At the PET-OMat-S (machine-learned potential) level, ScTa2Ru (Immm) shows a Voigt–Reuss–Hill shear modulus of 74.25 GPa, a Young's modulus (Voigt–Reuss–Hill average) of 193.3 GPa, a Poisson's ratio (Voigt–Reuss–Hill average) of 0.302, a polycrystalline longitudinal sound velocity of 4.678 km s⁻¹, an isotropic aggregate VS of 2.493 km s⁻¹ and an elastic-constant Debye temperature TD of 318.5 K. At the PET-OMat-S (machine-learned potential) level, BaGaLiP2 (C2/m) shows a Voigt–Reuss–Hill shear modulus of 29.01 GPa, a Young's modulus (Voigt–Reuss–Hill average) of 71.34 GPa, a Poisson's ratio (Voigt–Reuss–Hill average) of 0.230, a polycrystalline longitudinal sound velocity of 4.513 km s⁻¹, an isotropic aggregate VS of 2.673 km s⁻¹ and an elastic-constant Debye temperature TD of 311.9 K. According to PET-OMAD-S (machine-learned potential), InMg2PtSr (I4mm) has a Voigt–Reuss–Hill shear modulus of 17.51 GPa, a Young's modulus (Voigt–Reuss–Hill average) of 46.80 GPa, a C11 of 58.65 GPa, a C12 of 36.68 GPa, a C13 of 43.54 GPa and a C33 of 67.32 GPa. According to PET-MAD-S 1.6 (machine-learned potential), C2N5V2W5 (P3m1) has a Voigt–Reuss–Hill shear modulus of 174.9 GPa, a Young's modulus (Voigt–Reuss–Hill average) of 441.8 GPa, a C11 of 532.7 GPa, a C12 of 179.3 GPa, a C13 of 174.3 GPa and a C33 of 691.7 GPa. According to PET-OMat-S (machine-learned potential), Ca2CoCuO4 (Cmmm) has a Voigt–Reuss–Hill shear modulus of 42.38 GPa, a Young's modulus (Voigt–Reuss–Hill average) of 112.9 GPa, a highest Γ-point phonon frequency of the simulation cell of 501.4 cm^-1, a Poisson's ratio (Voigt–Reuss–Hill average) of 0.332, a polycrystalline longitudinal sound velocity of 6.140 km s⁻¹ and an isotropic aggregate VS of 3.078 km s⁻¹. According to MACE-MPA-0 (machine-learned potential), Fe4HfTa4Ti7 (C2/m) has a Voigt–Reuss–Hill shear modulus of 48.35 GPa, a Young's modulus (Voigt–Reuss–Hill average) of 131.7 GPa, a highest Γ-point phonon frequency of the simulation cell of 245.6 cm^-1, an energy relative to the composition-weighted average of Ti2TaFe and Hf2TaFe in their I4/mmm forms of 12.18 meV/atom, a Poisson's ratio (Voigt–Reuss–Hill average) of 0.362 and a polycrystalline longitudinal sound velocity of 4.834 km s⁻¹. At the PET-OMat-S (machine-learned potential) level, Fe5MnNi6 (C2/m) shows a Voigt–Reuss–Hill shear modulus of 78.93 GPa, a Young's modulus (Voigt–Reuss–Hill average) of 201.9 GPa, a Poisson's ratio (Voigt–Reuss–Hill average) of 0.279, a polycrystalline longitudinal sound velocity of 5.530 km s⁻¹, an isotropic aggregate VS of 3.062 km s⁻¹ and an elastic-constant Debye temperature TD of 452.8 K. According to Stillinger-Weber (force field), Cd4S4SeZn (P1) has a Voigt–Reuss–Hill shear modulus of 38.68 GPa, a Young's modulus (Voigt–Reuss–Hill average) of 96.53 GPa, a highest Γ-point phonon frequency of the simulation cell of 421.7 cm^-1, an energy relative to the composition-weighted average of Cd5S4Se and Zn5S4Se in their I-4 forms of 8.928 meV/atom, a Poisson's ratio (Voigt–Reuss–Hill average) of 0.248 and a polycrystalline longitudinal sound velocity of 4.841 km s⁻¹.